When a C atom (bonded to 3 H and C; one of 4 alike) of gaseous neopentane (isolated molecule) is calculated with CCSD(T) with a fixed core hole on r2SCAN+rVV10 geometries, the carbon 1s core-electron binding energy shift (ΔCEBE) from C bonded to 4 H in gaseous CH$_{4}$ is -0.52 eV.